monoclinic Rb2Sb2OF10 (P21/c, No. 14)
functional: DFT-r2SCAN
Rb 4p orbital occupancy per atom: 6.0
centre of gravity of the occupied Rb 4p states with respect to the top of the valence band: -6.79 eV
Sb 5s orbital occupancy per atom: 0.6
centre of gravity of the occupied Sb 5s states with respect to the top of the valence band: -7.45 eV
Sb 5p orbital occupancy per atom: 0.9
centre of gravity of the occupied Sb 5p states with respect to the top of the valence band: -4.20 eV

tetragonal Y2Pt3GeSi4 (P-4m2, No. 115)
functional: DFT-HSE06
calculated band-gap energy: 0.0 eV

orthorhombic LaCuGe3 (Cmmm, No. 65)
functional: DFT-r2SCAN
reflectivity at 450 nm: 53 %
reflectivity at 550 nm: 55 %
reflectivity at 633 nm: 58 %
reflectivity at 650 nm: 59 %

tetragonal La2BiSbTe2 (P-4m2, No. 115)
functional: r²SCAN+rVV10
minimum Bi–Sb interatomic distance: 3.14 Å
minimum La–Te interatomic distance: 3.26 Å

BaSr3 (R-3m)
functional: DFT-r2SCAN
volume per atom: 58 A^3/atom

orthorhombic PbZrS3 (Pnma, No. 62)
functional: DFT-r2SCAN
electron DOS effective mass: 2.0 m_e
effective conduction band density of states (300 K): 7.2e+19 cm^-3
energy separation between the two lowest conduction bands: 0.00 eV
hole eff. mass: 1.2 m_e
hole DOS mass mdh: 1.9 m_e
valence-band effective DOS at room temperature: 6.3e+19 cm^-3

tetragonal BaPd2P2 (P4/mmm, No. 123)
functional: DFT-r2SCAN
real part of the dielectric constant at a wavelength of 633 nm: 1.6
imaginary part of the relative permittivity at 633 nm: 6.3

YZnGa (Immm)
functional: DFT-r2SCAN
real part of the dielectric constant at a wavelength of 633 nm: -3.3
imaginary part of the relative permittivity at 633 nm: 12